| formula | space group | case | functional | remark | ¹⁷⁷Hf Fermi contact hyperfine interaction [MHz] | axial part (A∥ − A_iso)/2 of the ¹⁷⁷Hf hyperfine tensor [MHz] |
|---|---|---|---|---|---|---|
| monoclinic HfO2 | P21/c, #14 | F-for-O substitution adjacent to a N-for-O substitution (F_O–N_O), charge -1, spin 1/2, on the O site with 4 Hf at a mean 2.20 Å and the O site with 3 Hf at a mean 2.08 Å, about C1 symmetry, nucleus: Hf with 6 O at 2.07 to 2.28 Å and 1 F at 2.17 Å, with the most spin | HSE06 | hardly checked against measurements for such a metal; the orbital term is left out, and may be large; the isotropic part lacks core polarization | -12.6 | 7.49 |